First-principles data

formula  space group  theory  remark  highest zone-center phonon frequency [cm-1]
Sc4HfN4  R-3m  MACE-MPA-0 (machine-learned potential)  without LO-TO splitting  540
TlAsTe2  R3m  PET-OMat-S (machine-learned potential)  without LO-TO splitting  174